| Crystal | Space group | System | Method | Remark | Result |
|---|---|---|---|---|---|
| Ca6Mg2O | Fm-3m | (111) surface, 11.7 Å film | GGA-PBEsol | - | surface formation energy 0.64 J m-2 |
| SrRuFeO6 | P312 | (11-20) surface, 7.6 Å film | GGA-PBEsol | doubtful | E_vac − E_VBM 5.92 eV |
| Mg4Se2IBr3 | Cm | - | r2SCAN+D3(BJ) | - | calculated density 4.099 g/cm³; mean NN distance 2.701 Å; cell length a 20.46 Å; cell length b 3.884 Å; unit cell dimension c 6.708 Å; interaxial angle β in the conventional cell 109.1 deg |
| BaAl2Sn2 | I4/mmm | (100) surface, 7.0 Å film | r²SCAN | - | WF 3.65 eV |
| (110) orthorhombic Si6TaVW surface | Fmm2 | thickness t = 7.9 Å | HSE | - | WF 4.77 eV |
| (110) NaCl-type BiPu surface | - | thickness t = 8.9 Å | DFT-LDA | not the ground state | DOS within ~0.2 eV of E_F 5.896 states/eV per atom; spin polarization near the Fermi level 93.00 %; maximum local spin moment 5.294 Bohr magnetons |
| monoclinic ClCoSe | C2/m | - | SCAN+rVV10 | - | theoretical band gap E_g 1.40 eV |
| (100) tetragonal LaO2TeY surface | I4mm | thickness t = 8.0 Å | rVV10 | - | E_vac − E_VBM 2.96 eV |